Computed values

- interstitial B near the a-Al2O3/a-InGaZn4O7 interface, within amorphous InGaZn4O7, 1.2 Å off interface 1, attached to 3 O in charge state q = +3, to 3 O in charge state q = +1: HSE06 hybrid DFT (remark: one site in one model) total spin moment in charge state +1 0.00 Bohr magnetons, shortest bond length of the B atom, to O, charge state +1 1.354 Å, net atomic charge on the B atom from IAO population analysis, charge state +1 0.53 e
- unmodified (001) face of monoclinic-phase WO3, etch step CH2F2(g) → CH2F (on 1 O) + F (on 1 W) (CH2F2 breaking its C-F bond), cell area 1.08 nm²: r2SCAN+rVV10 ΔZPE of activation from the adsorbed state -0.02 eV, ZPE correction to the transition-state energy (vs. separated reactants) 0.02 eV, zero-point correction to the adsorption energy before reaction 0.04 eV, reaction ZPE change, ΔZPE_rxn (product minus separated reactants) 0.05 eV
- In2O3 with an amorphous structure, O atom (bonded to 3 In; 2.69 Å from the defect) at an O vacancy holding one H (charge +1; as H on metal; the missing O was bonded to 4 In; nearest metals In at 2.3 Å, In at 2.4 Å, In at 2.5 Å, In at 2.5 Å and In at 3.0 Å): r2SCAN meta-GGA (remark: not checked against measurements; a learned potential made the glass; without the cell's charged background, about 0.2 eV higher per unit of positive charge; with the core hole its sign may differ) initial-state O 1s binding energy relative to the average for oxygen in the defect-free film -0.09 eV, change in the atom's initial-state O 1s binding energy on introducing the defect -0.22 eV
- gas-phase dissociative electron attachment e⁻ + Sn(iPr)(NMe2) → Sn(iPr)⁻ + NMe2: CCSD(T)//ωB97X-D3(BJ) (remark: not checked against measurements) reaction threshold energy from thermochemistry at 0 K 1.78 eV
- monoclinic hafnia (P21/c), Sn–C defect pair (Sn_Hf–C_O), charge +1, spin 1/2, on the O site with 3 Hf at a mean 2.08 Å, about C1 symmetry, nucleus: O with 4 Hf at 2.11 to 2.25 Å, 2.7 Å from the atom with the most spin: HSE06 hybrid DFT (remark: this charge is never the stable one) principal component of A(¹⁷O) with the smallest absolute value -6.67 MHz, ¹⁷O principal hyperfine coupling constant (middle by magnitude) -6.75 MHz, ¹⁷O HFC principal value A_ii (greatest in magnitude) -15.5 MHz, core correction A_1c to the ¹⁷O Fermi-contact hyperfine coupling 2.04 MHz
- amorphous In-Zn-O with In:Zn = 1:2, In atom (bonded to 5 O at 2.13 to 2.20 Å), melt-quench model no. 6, without defects: LAK on r2SCAN geometries (remark: such values missed their lab check, which had only other elements; a learned potential made the glass) C_Q(¹¹⁵In) 246 MHz
- copper(I) oxide (Cu2O) (Pn-3m), Na–Mg defect pair (Na_Cu–Mg_Cu), charge +1, atom: Mg with 4 O at 1.96 to 2.07 Å, part of the defect: PBEsol ΔSCF on r2SCAN geometries (remark: such values missed their lab check, which had only other elements; the frozen core may make Mg's shifts 10 to 20% too large) ΔE_B(Mg 2p) relative to Mg_Cu (q = +1) -0.11 eV
- wurtzite ZnO (P63mc), N on O's site next to a vacancy of Zn, net spin 1 μB at charge 0 and 2 μB at charge -1, in a metastable form at charge 0: HSE06 + one-dimensional multiphonon theory (remark: one charge is never the lowest (negative U); may be a broken-symmetry spin state; the carrier's state changes on the way, so the curve is extrapolated; from an extrapolated curve; such values missed their lab check badly, and real capture can be far faster) electron capture cross section by direct multiphonon emission at room temperature for the defect in charge state 0 3.2e-19 cm², electron capture cross section by direct multiphonon emission at 150 K for the defect in charge state 0 5.1e-20 cm², electron capture cross section by direct multiphonon emission at 450 K for the defect in charge state 0 1.2e-18 cm², electron capture coefficient C_n at room temperature by direct multiphonon capture, initial charge state 0 7.5e-12 cm³/s, E_a of the electron capture cross section around 300 K, defect initially in charge state 0 0.08 eV